BiZn2ScO6 (R3) by HSE06 -> calculated least direct gap 2.92 eV, calculated band gap with spin-orbit coupling 2.95 eV, calculated least direct gap with spin-orbit coupling 2.95 eV
Rb3BiPu2O9 (P3m1) by HSE06 -> calculated least direct gap 2.36 eV
Rb2SbBr5 (I4mm) by HSE06 -> calculated least direct gap 3.69 eV, calculated band gap with spin-orbit coupling 3.33 eV, calculated least direct gap with spin-orbit coupling 3.61 eV
GaCrMoO6 (P42nm) by HSE06 -> calculated least direct gap 2.25 eV
KInZrCl6 (P-31c) by r2SCAN+rVV10 -> calculated least direct gap 2.57 eV
CsPt2S3 (R-3m) by HSE06 -> calculated least direct gap 2.20 eV, calculated band gap with spin-orbit coupling 2.07 eV, calculated least direct gap with spin-orbit coupling 2.07 eV
EuGdAl3O7 (P21) by HSE06 -> calculated least direct gap 2.02 eV
AlH2P3O10 (P21/c) by HSE06 -> calculated least direct gap 8.00 eV, calculated band gap with spin-orbit coupling 8.00 eV
Rb2Tl3InCl6 (C2/m) by HSE06 -> calculated least direct gap 3.23 eV, calculated band gap with spin-orbit coupling 3.07 eV, calculated least direct gap with spin-orbit coupling 3.10 eV
GdBi3O4Cl4 (Pmm2) by HSE06 -> calculated least direct gap 3.80 eV, calculated band gap with spin-orbit coupling 3.36 eV
C10H8Cl2N2S2Sn (C2/c) by HSE06 -> calculated least direct gap 3.47 eV, calculated band gap with spin-orbit coupling 3.46 eV, calculated least direct gap with spin-orbit coupling 3.47 eV
La2CuSbS6 (P21/c) by HSE06 -> calculated least direct gap 0.73 eV, calculated band gap with spin-orbit coupling 0.36 eV, calculated least direct gap with spin-orbit coupling 0.73 eV
FrZnF4 (I4/mcm) by HSE06 -> calculated least direct gap 1.88 eV, calculated band gap with spin-orbit coupling 1.83 eV
CaAgF6 (P-1) by r2SCAN -> calculated least direct gap 0.98 eV
KGaAl2Br8 (R-3) by HSE06 -> calculated least direct gap 4.78 eV, calculated band gap with spin-orbit coupling 4.60 eV
KP7 (Pbcm) by r2SCAN+rVV10 -> calculated least direct gap 1.35 eV